Simulation summary

formula, case, method, remark, result
silicon, "substitutional sulfur paired with the oxygen interstitial, most stable geometry for each charge state", DD-r2SCAN, -, "(+1/0) level relative to the valence band maximum 0.82 eV; pressure dependence of the (+1/0) level above E_V, d(E_T − E_V)/dP -55 meV/GPa; ∂(E_CBM − ε(+1/0))/∂P 38 meV/GPa"
amorphous ternary oxide containing indium and gallium in a mole ratio of 3 to 1, "O atom (neighbours In at 2.03 Å (which has 4 O), In at 2.18 Å (5 O), In at 2.20 Å (5 O); 2.93 Å from the defect) at an O vacancy (charge +1; the missing O was bonded to 2 In and 1 Ga; nearest metals Ga at 1.7 Å, In at 2.3 Å, In at 2.4 Å, In at 3.1 Å and Ga at 3.5 Å)", LAK on r2SCAN geometries, a learned potential made the glass; this form is never the stable one in HSE06, s contribution to the local spin moment in the PAW sphere 0.004 electrons; on-site p spin magnetisation within the PAW radius 0.057 electrons